[a mean-field microkinetic model on rev-vdW-DF2 (worse than guessing on published processes)] Mo-on-Mo(110) thermal ALD (MoOCl₃ → AlH₃(N(CH₃)₃)), doses: 10 Pa for 2 s then 100 Pa for 10 s, with 5 s purges (remark: this model missed its lab check; saturation is unsure, as dense layers rebuild the surface; by-products leave only because the model's crowding weakens their binding; the cycles deposit an excess of the co-reactant's metal, off the film's composition, with solid Al2O3 favoured; the co-reactant alone keeps depositing its own metal): net Mo growth per cycle at 100 °C = 4.6 atoms/nm²